Calculations on monoclinic WCaO4 (space group P2/c, monoclinic) with DFT-HSE06 yield a calculated E_g of 4.97 eV.
Calculations on monoclinic MgCl2O4 (space group P2_1/c, monoclinic) with r²SCAN+rVV10 yield a calculated E_g of 3.08 eV.
Calculations on hexagonal Zr3N (space group P6_3/mmc, hexagonal) with DFT-PBEsol yield a calculated E_g of 0.00 eV.
With DFT-HSE06, we obtain for Rb3AsO4 (space group Pnma) a calculated E_g of 5.32 eV.
With DFT-HSE06, we obtain for cubic GaRhTiMg (space group F-43m, cubic) a calculated E_g of 1.15 eV.
Calculations on tetragonal SnGaCuS4 (space group I-4, tetragonal) with DFT-r2SCAN yield a calculated E_g of 1.25 eV.
With DFT-HSE06, we obtain for K2BaPb (space group P63/mmc) a calculated E_g of 0.00 eV.
Calculations on RbKO (space group P4/nmm) with DFT-HSE06 yield a calculated E_g of 3.21 eV.